Simulation summary

1. zinc-assisted abstraction MoO2Br2* + Zn* → MoO2Br* + ZnBr* on Mo(110) precovered with 14.3 Zn per nm², 1.12 nm² cell: r2SCAN+rVV10//rev-vdW-DF2 (remark: the same calculation in rev-vdW-DF2 missed its lab check on clean surfaces' barriers; the barrier may be too low, as DFT didn't follow the whole path; DFT didn't follow the whole path) Ea relative to separately adsorbed reactants 0.45 eV
2. bimolecular surface reaction of RuOF4 and AlH3 adsorbates to AlH3F and RuOF3 adsorbates on the (0001) face of ruthenium: r2SCAN+rVV10//rev-vdW-DF2 (remark: the same calculation in rev-vdW-DF2 missed its lab check) Ea relative to separately adsorbed reactants 0.13 eV
3. reaction Ir(cod)(Cp)* + O* → Ir(cyclo[CCHCHCHCH])(cod)* + OH* on Ir(211), cod: 1,5-cyclooctadiene: optB88-vdW//rev-vdW-DF2 (remark: the same calculation in rev-vdW-DF2 missed its lab check) Ea relative to separately adsorbed reactants 1.40 eV
4. reaction Rh(MeCp)(chd)* + O* → Rh(cyclo[C(CH2)CHCHCHCH])(chd)* + OH* on Rh(111), chd: 1,3-cyclohexadiene: RPBE//rev-vdW-DF2 Ea relative to separately adsorbed reactants 1.27 eV